Calculated properties

HSE06 on r²SCAN geometries run on amorphous InGaZnO₄ cooled from the melt at 270 K/ps, O atom (bonded to 1 In and 2 Ga; to 2 In and 2 Ga without the defect; 3.28 Å from the defect) at interstitial H (charge -1; as a hydroxyl; nearest metals Zn at 2.4 Å, Ga at 2.4 Å, Ga at 2.5 Å, In at 2.7 Å and Zn at 2.7 Å) (remark: such values missed their lab check; a learned potential made the glass; the structure isn't a minimum in HSE06; it may ionize in a larger cell; metals trap two of the electrons, and in HSE06 such forms are almost never as stable as charge +1) finished: ¹⁷O QCC (C_Q) = 3.62 MHz